First-principles data

NiAs-type NiSe by r²SCAN → AFM ordering temperature (TN) 616 K, mean-field transition temperature TMF 726 K, Weiss constant θ -566 K, magnon band width 330 meV, max. magnon speed 110 km s⁻¹, smallest spin wave velocity 91 km s⁻¹
FeCo2Pt5 in Pbam by r²SCAN → dNN(Co–Pt) 2.64 Å, dNN(Fe–Pt) 2.65 Å, shortest Pt–Pt distance 2.70 Å
Sn2ZnIr2RhY3 in Amm2 by r²SCAN → dNN(Rh–Sn) 2.70 Å, dNN(Rh–Zn) 2.71 Å, dNN(Ir–Zn) 2.80 Å, dNN(Y–Ir) 2.94 Å, dNN(Y–Rh) 2.96 Å
SnZnSbAs in I2_12_12_1 by r2SCAN+rVV10 → shear elastic modulus 30.1 GPa, Young's modulus of elasticity 76.6 GPa, Poisson's ratio σ 0.27, density 5.66 g/cm^3, hydrostatic bulk modulus 56.1 GPa, universal anisotropy index A^U 0.55
AuAg5Sc6 in Cmmm by r²SCAN → formation energy -0.4 eV atom⁻¹
Al5FeY in P4/mmm by r²SCAN → volume per atom 18 Å³/atom
GdCl3·6H2O in P2/c by r2SCAN+rVV10 → 5d orbital population per Gd atom (occupied states) 1.1, DOS-weighted average of E − E_VBM over occupied Gd 5d states -2.72 eV, 4f orbital population per Gd atom (occupied states) 7.0, DOS-weighted average of E − E_VBM over occupied Gd 4f states -2.16 eV, 2p orbital population per O atom (occupied states) 5.0, DOS-weighted average of E − E_VBM over occupied O 2p states -3.56 eV
MnCaRbCl5 in C2/c by r2SCAN+U+rVV10 shifted to the HSE06 gap → n (λ = 589 nm, E at 11° to a) 1.64, refractive index at 589 nm for light polarized along b 1.65, n(589 nm) at 11° from c 1.66
Ag4Mg in I4/m by r²SCAN → formation energy -0.1 eV atom⁻¹
ordered ScHf0.25Zr0.75N2 in R-3m by r²SCAN → interband ε2 at 0.5 eV 1.1, interband ε2 at 0.75 eV 1.7, interband ε2 at 1 eV 2.1, interband ε2 at 1.25 eV 1.5, interband ε2 at 1.5 eV 0.95, interband ε2 at 2 eV 0.43
GaCuNiSr in R3m by r²SCAN → spectral reflectance R(λ) at 450 nm 48 %, spectral reflectance R(λ) at 550 nm 50 %, spectral reflectance R(λ) at 633 nm 54 %, spectral reflectance R(λ) at 650 nm 56 %
Y2RhAl4Ge2 in I4/mmm by r²SCAN → shear elastic modulus 65.3 GPa, Young's modulus of elasticity 160 GPa, Poisson's ratio σ 0.23, density 5.17 g/cm^3, hydrostatic bulk modulus 98.1 GPa, universal anisotropy index A^U 0.09
Na2CeNpBr8 in P-1 by r2SCAN+U → total magnetic moment per atom 0.4 Bohr magnetons per atom
MnF4 in Pnma by r2SCAN+U+rVV10 → me* 1.80 m_e
Bi4Al2Sr3 in C2/c by r2SCAN+rVV10 → me* 0.32 m_e
InBa2Si in Amm2 by r²SCAN → formation energy -0.5 eV atom⁻¹